Simulation summary

bare (111)-oriented rhodium surface, Cl atom (in CH3Cl2Si; bonded to Si, and to Rh of the surface; one of 2 alike) of reacted SiMeCl3 (split into CH3Cl2Si (on Rh) and Cl (on Rh)), surface coverage 1.01 nm⁻² by r²SCAN+rVV10 (remark: other products may be lower) → internuclear distance of the chlorine-silicon bond 2.17 Å, distance from adsorbate Cl to the bonded surface Rh atom 2.53 Å, vertical distance above the highest heavy atom of the adsorbate-free surface 2.6 Å
a-SiO2 with an OH site density of 4.1 sites/nm², MoO2Cl2 adsorbed on a full inhibitor layer of pivalic acid (bound by tBuCOOH + OH* → C5H9O2* + H2O; 2.8 per nm²), 1.45 nm² slab cell, gas phase at 10 Pa by transition-state theory on ωB97M-V//r²SCAN+rVV10 (remark: not checked against measurements; one patch of a glass that a learned potential made; the slab has a lower form; with estimated vibrations) → log10 θeq of the intact molecule at 400 °C, neglecting reactions -8.4